Calculated properties

When intermetallic BaMg2Pb2 (P4/nmm, tetragonal) (+0.75% biaxial strain in the (001) plane) is calculated with PET-OMat-S (machine-learned potential), the ΔE vs. the undeformed cell is 0.608 meV/atom and the mean in-plane stress (negative in compression) is 0.410 GPa. We ran PBEsol0 on Sc2Ge2Te5 (P-3m1, trigonal) (+1% uniaxial strain along [1-100]) (remark: doubtful: it includes the strain energy of another functional's geometry) and found that its ΔE vs. the undeformed cell is 1.744 meV/atom. We ran SevenNet-l3i5 (machine-learned potential) on zirconium tungsten titanium silicide (Zr2WTiSi4) (Pm, monoclinic) (-0.8% uniaxial strain along [100]) and found that its ΔE vs. the undeformed cell is 0.715 meV/atom and its uniaxial stress (+ tensile, − compressive) is -1.795 GPa. When ZrCl4 (zirconium chloride) (P2/c, monoclinic) (+1.2% biaxial strain in the (010) plane) is calculated with PET-MAD-S 1.6+D3(BJ) (machine-learned potential), the ΔE vs. the undeformed cell is 0.715 meV/atom and the mean in-plane stress (negative in compression) is 0.339 GPa. When gallium aluminum arsenide (Ga2AlAs3) (Imm2, orthorhombic) (-0.75% biaxial strain in the (001) plane) is calculated with PET-OMAD-S (machine-learned potential), the ΔE vs. the undeformed cell is 0.788 meV/atom and the mean in-plane stress (negative in compression) is -0.744 GPa. We ran PET-OMat-S (machine-learned potential) on intermetallic Ni4AgCuSn2 (R-3m, rhombohedral) (+2.4% uniaxial strain along [1-100]) and found that its ΔE vs. the undeformed cell is -0.124 meV/atom and its uniaxial stress (+ tensile, − compressive) is -0.125 GPa. We ran Stillinger-Weber (force field) on ordered ZnS0.4Se0.4Te0.2 (R3m, rhombohedral) (+2.4% biaxial strain in the (10-10) plane, other dimensions held) and found that its ΔE vs. the undeformed cell is 15.48 meV/atom and its mean in-plane stress (negative in compression) is 4.305 GPa. When intermetallic Pt3Cd3In2 (Pmm2, orthorhombic) (-1.5% uniaxial strain along [010]) is calculated with MACE-MPA-0 (machine-learned potential), the ΔE vs. the undeformed cell is 1.048 meV/atom and the uniaxial stress (+ tensile, − compressive) is -1.242 GPa. We ran DFT-PBEsol on ordered Mg0.5Zn0.5O (R3m, rhombohedral) (+0.8% biaxial strain in the (0001) plane) and found that its ΔE vs. the undeformed cell is 1.071 meV/atom and its mean in-plane stress (negative in compression) is 2.010 GPa. We ran MACE-MPA-0 (machine-learned potential) on Sr5Sb3O12 (P-1) (+0.8% uniaxial strain along [010]) and found that its ΔE vs. the undeformed cell is 0.381 meV/atom and its uniaxial stress (+ tensile, − compressive) is 1.042 GPa. When ordered Mg0.75Cd0.125Zn0.125O (P4/mmm, tetragonal) (-2% uniaxial strain along [001]) is calculated with SevenNet-l3i5 (machine-learned potential), the ΔE vs. the undeformed cell is 2.644 meV/atom and the uniaxial stress (+ tensile, − compressive) is -4.199 GPa. We ran DFT (LDA) on tin molybdenum sulfide (SnMoS4) (P-6m2, hexagonal) (+2% biaxial strain in the (0001) plane, other dimensions held) and found that its ΔE vs. the undeformed cell is 10.98 meV/atom and its mean in-plane stress (negative in compression) is 4.690 GPa. When HfGe2 (Cmcm) (+4.5% shear strain between [010] and [001]) is calculated with SevenNet-0 (machine-learned potential), the ΔE vs. the undeformed cell is 3.769 meV/atom and the shearing stress (τ) is 1.590 GPa. When PbS2 (lead disulfide) (I4/mcm, tetragonal) (+0.5% biaxial strain in the (100) plane) is calculated with DFT-PBEsol, the ΔE vs. the undeformed cell is 0.164 meV/atom and the mean in-plane stress (negative in compression) is 0.291 GPa. We ran MACE-MPA-0 (machine-learned potential) on Zr2SiPb (Pmn21, orthorhombic) (-1% uniaxial strain along [010]) and found that its ΔE vs. the undeformed cell is 0.497 meV/atom and its uniaxial stress (+ tensile, − compressive) is -0.768 GPa. We ran DFT-PBEsol on rhombohedral BiFeO3 (R3c) (+3.6% biaxial strain in the (0001) plane) (remark: doubtful) and found that its ΔE vs. the undeformed cell is 27.72 meV/atom. When a two-dimensional structure of MoTe2 (molybdenum(IV) telluride) (+1.5% uniaxial strain in its plane, at right angles to a shortest lattice vector, other dimensions held) is calculated with PET-OMAD-S (machine-learned potential), the ΔE vs. the undeformed cell is 2.251 meV/atom and the in-plane uniaxial stress (+ tensile, − compressive) is 1.318 N/m. We ran DFT (r2SCAN) on hafnium niobium oxide (Hf3NbO8) (Pm-3m, cubic) (+3% biaxial strain in the (001) plane) (remark: doubtful) and found that its ΔE vs. the undeformed cell is 35.44 meV/atom. When ordered W0.5Mo0.5S2 (P-3m1, trigonal) (-0.5% biaxial strain in the (0001) plane) is calculated with SevenNet-0+D3(BJ) (machine-learned potential), the ΔE vs. the undeformed cell is 0.824 meV/atom and the mean in-plane stress (negative in compression) is -1.574 GPa. When 1T-SnSe2 (P-3m1) (+2% biaxial strain in the (0001) plane) is calculated with vdW-DF, the ΔE vs. the undeformed cell is 6.623 meV/atom and the mean in-plane stress (negative in compression) is 1.679 GPa. We ran DFT-PBEsol on potassium lithium selenide (KLiSe) (P4/nmm, tetragonal) (+0.8% uniaxial strain along [100]) and found that its ΔE vs. the undeformed cell is 0.180 meV/atom and its uniaxial stress (+ tensile, − compressive) is 0.354 GPa. We ran DFT-PBE on In2ZnSiO6 (R-3, rhombohedral) (+1% biaxial strain in the (0001) plane) and found that its ΔE vs. the undeformed cell is 2.399 meV/atom and its mean in-plane stress (negative in compression) is 3.830 GPa. We ran DFT (r2SCAN) on ordered In0.75Ga0.25Te0.75Se0.25 (Immm, orthorhombic) (+0.8% uniaxial strain along [100]) (remark: doubtful) and found that its ΔE vs. the undeformed cell is 0.426 meV/atom. When silver copper gallium selenide (AgCuGa2Se4) (I-4, tetragonal) (-2.25% uniaxial strain along [110], other dimensions held) is calculated with DFT-PBEsol, the ΔE vs. the undeformed cell is 4.003 meV/atom and the uniaxial stress (+ tensile, − compressive) is -2.471 GPa.